{"formula": "Co3NbO8", "sg": "Cc, no. 9", "xc": "r2SCAN+U shifted to the HSE06 gap", "theoretical blueshift of the absorption onset from the bandgap [eV]": 0.05, "direct absorption edge (α = 10 μm⁻¹) [eV]": 2.59, "direct absorption coefficient at 589 nm [per μm]": 0.00, "limiting efficiency of a 0.5-micrometre-thick solar cell based on the direct absorption spectrum [%]": 16.5}
{"formula": "RbKAs2S4", "sg": "C2, no. 5", "xc": "r2SCAN+rVV10 shifted to the HSE06 gap", "theoretical blueshift of the absorption onset from the bandgap [eV]": 0.10, "direct absorption edge (α = 10 μm⁻¹) [eV]": 3.27, "direct absorption coefficient at 589 nm [per μm]": 0.00, "limiting efficiency of a 0.5-micrometre-thick solar cell based on the direct absorption spectrum [%]": 7.6}
{"formula": "paraelectric Sn2P2S6", "xc": "r2SCAN shifted to the HSE06 gap", "theoretical blueshift of the absorption onset from the bandgap [eV]": 0.31, "direct absorption edge (α = 10 μm⁻¹) [eV]": 2.96, "direct absorption coefficient at 589 nm [per μm]": 0.00, "limiting efficiency of a 0.5-micrometre-thick solar cell based on the direct absorption spectrum [%]": 7.5}
{"formula": "Cs2NpNb3O12", "sg": "R-3m, no. 166", "xc": "r2SCAN shifted to the HSE06 gap + spin-orbit coupling", "theoretical blueshift of the absorption onset from the bandgap [eV]": 0.31, "direct absorption edge (α = 10 μm⁻¹) [eV]": 3.88, "direct absorption coefficient at 589 nm [per μm]": 0.00, "limiting efficiency of a 0.5-micrometre-thick solar cell based on the direct absorption spectrum [%]": 9.3}